compound  symmetry  theory  r2SCAN gap without the coupling [eV]  expt.
CsUO<sub>2</sub>(NO<sub>3</sub>)<sub>3</sub>  R-3c  r²SCAN  3.08  -
Sr<sub>4</sub>PdIr<sub>2</sub>O<sub>9</sub>  P1  r²SCAN  0.57  -
C<sub>15</sub>H<sub>14</sub>N<sub>4</sub>O<sub>4</sub>  P-1  r²SCAN  1.85  -
C<sub>18</sub>H<sub>20</sub>O<sub>2</sub>  P-1  r²SCAN  3.79  -
SrP<sub>7</sub>  P2<sub>1</sub>/c  r²SCAN  1.26  -
AgTaO<sub>2</sub>(SeO<sub>3</sub>)  Pbcm  r²SCAN  2.50  -
TeO<sub>2</sub>  C2/c  r²SCAN  3.05  TeO2 (amorphous): optical gap = 3.79 eV (bulk glass)
KAsF6  R-3m  r²SCAN  6.36  -
Rb<sub>3</sub>Cd<sub>2</sub>SbO<sub>6</sub>  C2/m  r²SCAN  2.31  -
SrIn<sub>2</sub>(P<sub>2</sub>O<sub>7</sub>)<sub>2</sub>  C2/c  r²SCAN  4.67  -
KNaBe<sub>2</sub>F<sub>6</sub>  C2/c  r²SCAN  8.27  -
SrMgP<sub>2</sub>O<sub>7</sub>  P2<sub>1</sub>/c  r²SCAN  6.26  -
BaAgNpO5  C2/c  r²SCAN  0.87  -
In4As3P  Pmm2  r²SCAN  0.36  -
C22H20N6NiS4  P-1  r²SCAN  1.18  -
pseudocubic Si<sub>3</sub>P<sub>4</sub>  P-43m  r²SCAN  0.61  -